| formula | symmetry | system | theory | remark | result |
|---|---|---|---|---|---|
| ZrTeSe | P3m1, No. 156 | - | r2SCAN+rVV10 | - | layer thickness d (between outermost atomic centres) 3.31 Å; layer strain upon isolation from the bulk 0.2 %; d<sub>interlayer</sub> (bulk) 6.49 Å; shortest interatomic distance between layers 3.88 Å |
| BaSr<sub>3</sub>Pt | I4mm, No. 107 | - | r2SCAN+rVV10 | - | exfoliation energy per unit area 57.8 meV/Å²; E<sub>exfoliation</sub> 423 meV atom⁻¹; vacuum level difference between the two sides of the monolayer 0.16 eV; layer thickness d (between outermost atomic centres) 5.97 Å; layer strain upon isolation from the bulk -2.4 % |
| orthorhombic NdNi4Si | Cmmm | (010)-oriented surface, top layer Ni, then 2 Ni | r2SCAN meta-GGA | - | workfunction 4.90 eV |
| monoclinic ZrO<sub>2</sub> | - | Ga replacing Zr adjacent to N replacing O (Ga<sub>Zr</sub>–N<sub>O</sub>) | HSE06 hybrid DFT | Ga_Zr–N_O(+6) may not be converged | metastable (5+/6+) thermodynamic transition level above the valence band edge 0.94 eV; metastable (5+/6+) thermodynamic transition level below the conduction band edge 4.27 eV |
| CuBS2 | I-42d | S vacancy | HSE06 hybrid DFT | further charges may be stable | (0/2+) thermodynamic transition level above the valence band edge 0.84 eV; (0/2+) thermodynamic transition level below the conduction band edge 1.92 eV; (-/0) thermodynamic transition level above the valence band edge 1.39 eV; (-/0) thermodynamic transition level below the conduction band edge 1.37 eV; (2-/-) thermodynamic transition level above the valence band edge 2.23 eV; (2-/-) thermodynamic transition level below the conduction band edge 0.54 eV |
| GaP | - | Si replacing P (Si<sub>P</sub>), under the most favorable growth conditions for the defect | r2SCAN with HSE06 band edges | - | defect formation energy at the valence band maximum (q = 0) 1.34 eV; defect formation energy at the valence band maximum (q = -1) 1.56 eV |
| Mg2SiSe4 | Pnma | Co on Mg's site, site 4a at 0 0 0 | r2SCAN with HSE06 band edges | - | ZPL position for hole capture by a center of charge -1 2.13 eV; Franck-Condon shift d<sub>FC</sub> for capture of a hole by a center of charge -1 0.22 eV; luminescence band maximum for radiative capture of a hole by the defect with charge -1 1.91 eV; PL FWHM (300 K, hole capture, initial charge -1) 0.25 eV |
| CuGa2S4 | P-42m | (111) surface, ending in S over 3 S | r2SCAN meta-GGA | - | workfunction 6.04 eV |
| AgGaTeS | I212121 | (011) surface, ending in S over Ga, from the bulk band edges | HSE06 hybrid DFT | - | valence band maximum below the vacuum level 5.99 eV |
| Ba<sub>2</sub>LaSbO<sub>6</sub> | R-3, No. 148 | Zr replacing La (Zr<sub>La</sub>) | r2SCAN with HSE06 band edges | further charges may be stable | (-/+) thermodynamic transition level above the valence band edge 4.33 eV; (-/+) thermodynamic transition level below the conduction band edge 1.53 eV; (3-/-) thermodynamic transition level above the valence band edge 4.38 eV; (3-/-) thermodynamic transition level below the conduction band edge 1.48 eV |
| MgHg<sub>2</sub>Se<sub>3</sub> | Imm2, No. 44 | (010) slab, top layer HgSe, then MgSe | r2SCAN+rVV10 | - | directionally averaged tensile surface stress 0.1 N/m |
| Ba<sub>2</sub>Ir<sub>2</sub>InSn<sub>3</sub> | Cm, No. 8 | (100) slab, top layer Ba, then InSn and, on the other side, top layer Ba, then 2 Sn | r2SCAN meta-GGA | - | mean E<sub>surf</sub> 0.58 J/m²; mean surface stress (f<sub>xx</sub> + f<sub>yy</sub>)/2 (tension positive) 0.3 N/m |